Simulation summary

MgO(100) with each replaced O exchanged for 2 Cl, 5.7 per nm², starting from the bare surface, recoil ejection of Mg from the surface, 1.41 nm² slab at 0 K, Mg launched along the outward normal from 1.42 Å below the top atom, 6 bonds to substrate Cl | r²SCAN molecular dynamics (remark: not checked against measurements) | outward kinetic energy of escaped magnesium (estimated, 11.52 eV recoil) 0.18 eV | outward kinetic energy of escaped magnesium (estimated, 13.68 eV recoil) 2.92 eV